Computed values

| Crystal | Symmetry | System | Theory | Remark | Surface formation energy [J/m²] |
|---|---|---|---|---|---|
| beta-LiPb(110) slab | - | 14.9 Å film | r²SCAN+D3(BJ) | doubtful: it includes the strain energy of another functional's geometry | 0.6 |
| C4 Nb3 Zr1(11-20) slab | R-3m | 6.4 Å film | PBE | - | 3.0 |